## tetragonal CaCo₄N₄Sr (space group I422)
r2SCAN results
E_form: -0.3 eV atom⁻¹

## Sc3C2 (space group R-3m), at 10 GPa
r2SCAN results
lattice parameter a: 3.281 Å
length of lattice vector c: 24.33 Å
volumetric mass density: 3.491 g/cm^3
average nearest-neighbor distance: 2.203 Å
minimum distance from C to its nearest neighbors: 2.161 Å
longest center-to-vertex distance in the C coordination polyhedron: 2.370 Å

## Cu2ZnZrSSe3 (space group P1)
PBEsol results
atomic volume: 22 Å³/atom

## monoclinic BaS₄Ti (space group C2/c)
WC results
remark: doubtful: it includes the strain energy of another functional's geometry
E_form: -1.5 eV atom⁻¹